HSE06 on r2SCAN geometries gives an O atom (neighbours Zn at 1.85 Å (which has 3 O), In at 2.07 Å (4 O), Zn at 2.16 Å (4 O), Zn at 2.18 Å (5 O); 3.18 Å from the defect) at an O vacancy holding one H (charge 0; as H on metal; the missing O was bonded to 2 Ga and 2 Zn; nearest metals Ga at 1.8 Å, Ga at 2.1 Å, Zn at 2.5 Å, Zn at 2.9 Å and Zn at 2.9 Å) in amorphous InGaZnO_x (In/Ga/Zn molar ratio 1/3/6) (remark: a learned potential made the glass; this form is never the stable one in HSE06) a s-channel spin population in the atom's projector augmented-wave sphere of 0.006 electrons and an α minus β p-electron population in the atom's PAW sphere of 0.076 electrons. HSE06 on r2SCAN geometries gives an H atom (neighbours Ga at 1.90 Å (which has 4 O), Zn at 2.02 Å (4 O), In at 2.05 Å (3 O); nearest O at 2.50 and 2.64 Å) at an O vacancy holding one H (charge 0; as H on metal; the missing O was bonded to 1 In, 1 Ga and 2 Zn; nearest metals In at 1.6 Å, Zn at 2.3 Å, Zn at 2.4 Å, Ga at 2.4 Å and Ga at 3.5 Å) in amorphous InGaZnO_x (In/Ga/Zn molar ratio 1/1/2) (remark: a learned potential made the glass; this form is never the stable one in HSE06) a s-channel spin population in the atom's projector augmented-wave sphere of 0.054 electrons. LAK on r2SCAN geometries predicts that an In atom (neighbours O at 2.13, 2.14, 2.19 and 2.26 Å; nearest metal Zn at 2.84 Å; 2.88 Å from the defect) with the most spin in its sphere at an O vacancy holding one H (charge 0; as H on metal; the missing O was bonded to 2 In and 1 Ga; nearest metals Ga at 2.0 Å, In at 2.3 Å, In at 2.9 Å, Ga at 3.0 Å and In at 3.5 Å) in low-density a-InGaZnO4 (ρ = 5.24 g/cm³) (remark: a learned potential made the glass; it may ionize in a larger cell; this form is never the stable one in HSE06) has a s-channel spin population in the atom's projector augmented-wave sphere of 0.149 electrons, an α minus β p-electron population in the atom's PAW sphere of 0.077 electrons and a local d spin magnetization in the PAW sphere of 0.005 electrons. HSE06 on r2SCAN geometries predicts that an H atom (neighbours Ga at 1.62 Å (which has 4 O), Ga at 1.93 Å (5 O); nearest O at 2.44 and 2.59 Å) at an O vacancy holding one H (charge 0; as H on metal; the missing O was bonded to 3 Ga; nearest metals Ga at 1.6 Å, Ga at 2.2 Å, Ga at 2.6 Å, Ga at 2.8 Å and Ga at 3.1 Å) in amorphous In-Ga oxide (In:Ga = 1:2) (remark: a learned potential made the glass; this form is never the stable one in HSE06) has a s-channel spin population in the atom's projector augmented-wave sphere of 0.006 electrons.